Calculated properties

MoSi2 (molybdenum disilicide) (I4/mmm, tetragonal), one added atom of rhenium, Mo-site kick-out, with the displaced Mo kept in the cell
functional: DFT-r2SCAN
magnetic moment of Re: 0 μB
relaxation volume: 26.4 Å³
shortest Re-Si distance: 2.42 Å
shortest Re-Mo distance: 2.50 Å

Si2Cl6* → SiCl2SiCl3* + Cl* on the Si-terminated TaSi2(10-12) surface with 6.5 CH3/nm² preadsorbed, A = 1.53 nm²
functional: harmonic transition-state theory on optB88-vdW//rev-vdW-DF2
remark: the same calculation in rev-vdW-DF2 missed its lab check on clean surfaces' barriers; the surface itself rearranges; the barrier may be too low, as DFT didn't follow the whole path; may be too fast, as any rise to the separated fragments isn't counted
log10 of the forward rate constant in s⁻¹ (200 °C): 6.9
log10 of the forward rate constant in s⁻¹ (300 °C): 8.0
log10 of the forward rate constant in s⁻¹ (400 °C): 8.8
log10 of the reaction probability per collision from the gas (300 °C, if the layer doesn't block it): -3.4

(111)Si/SiO2 structure, Si atom (bonded to 1 H at 1.70 Å and 4 Si at 2.33 to 2.53 Å; bonded to the added H; 7.9 Å into the Si from the interface) at interstitial H (charge -1; 8.5 Å into the Si from the interface) in a stack
functional: DFT-HSE06
remark: one small model of the interface
intrinsic-atomic-orbital (IAO) charge of Si (ground state): 0.08 e

aqueous In-P scission with OH⁻ as the etching species (InCl2(H2O)-PH2 cluster for InP), 3 additional explicit water molecules, 1 M etchant, hydrolysis
functional: PBE0-D3(BJ)/SMD//B3LYP-D4
remark: this method missed its lab check; in ωB97M-V/SMD it lies below a neighboring minimum, so is no barrier from that side; includes the metal's uptake of water; the metal may hold too few waters
Gibbs energy of the second transition state relative to the separated reactants (In-P breaks, 25 °C): 8.1 kJ/mol

amorphous In-Ga-Zn oxide (In:Ga:Zn = 5:1:6), Zn atom (bonded to 4 O; 3.70 Å from the defect) at an O vacancy with one H 2.7 Å away (charge -1; as H on metal; the missing O was bonded to 1 In and 3 Zn; the metals nearest to the vacant site are Zn at 1.6 Å, Zn at 1.8 Å, In at 2.0 Å, Zn at 2.2 Å and Zn at 3.1 Å)
functional: LAK on r2SCAN geometries
remark: such values missed their lab check; a learned potential made the glass; it may ionize in a larger cell; metals trap two of the electrons, and in HSE06 such forms are almost never as stable as charge +1; the sign means little, as η is near 1
quadrupole coupling C_Q of ⁶⁷Zn: -18.7 MHz

Ti (titanium) (P63/mmc, hexagonal), vacancy-trapped chlorine, exposed to Cl2 gas at 1 bar, equilibrium vacancy population, compound formation suppressed
functional: RPBE on rescaled r2SCAN geometries
remark: not checked against measurements
log10 of the solubility in Cl atoms per host atom (100 °C): -16.7
log10 of the solubility in Cl atoms per host atom (400 °C): -10.9
log10 of the solubility in Cl atoms per host atom (800 °C): -8.2

step NH3* + I* → NH2* + HI* on Mo5Si3(110) with Si termination
functional: r2SCAN+rVV10//rev-vdW-DF2
remark: the same calculation in rev-vdW-DF2 missed its lab check
activation barrier from the separately adsorbed reactants: 2.02 eV

C-doped BP (F-43m, 6.7×10²⁰ cm⁻³, 1.56% of B sites substituted), neutral dopants on a regular lattice, r2SCAN cell of the dopant-free crystal, SOC off
functional: DFT-r2SCAN
remark: not checked against measurements
dopant scattering potential for electrons (rms matrix element times cell volume, between states 0.69 Å⁻¹ apart and 0.04 eV from the band edge): 64 eV Å³

ferroelectric lithium tantalate, Pt interstitial defect
functional: G₀W₀@r2SCAN + r2SCAN relaxation energies
remark: a lower state may be missing; spin-orbit coupling matters here, and is left out; less sure for a partly filled d or f shell; the host's gap is unsure; the guest may have taken a host atom's site; not converged with the cell's size; not checked against measurements
transition level above valence band (+2/0): 3.48 eV

antipolar orthorhombic (Pbca) HfO2 with Ca on 6.25% of the cation sites and Nb on 12.5% of the cation sites, stress-free, one quasi-random Hf26Nb4Ca2O64 cell
functional: DFT-PBEsol
remark: not checked against measurements
energy relative to the polar Pca21 phase: -14.0 meV per formula unit

an extra B atom in amorphous Ru50Ta50, mean over cells
functional: r2SCAN on a learned potential's geometries
remark: a learned potential made the glass; too high, as those sites weren't relaxed in DFT
median energy of its other sites above the most stable: 1.61 eV

H monomer on Pd(100)
functional: r2SCAN+rVV10
remark: not checked against measurements; the slab's magnetism may be an artefact
adsorption energy from the free atom (negative if bound): -2.901 eV